Computed values

With PBEsol ΔSCF on r2SCAN+rVV10 geometries, we obtain for a surface Hf atom (bonded to 4 O and H; 0.9 Å below the adsorbate-free surface's top heavy atom) beside intact adsorbed B2H6 on bare m-HfO2(001) surface (coverage 0.95 per nm²) (remark: its lab check passed, but had no case like this; the surface is metastable, as it has a lower form; at best metastable, as a reacted form is lower; a bond of the surface opens; less sure for a transition metal in a compound) a Hf 4f7/2 BE shift from the substrate signal of 0.34 eV.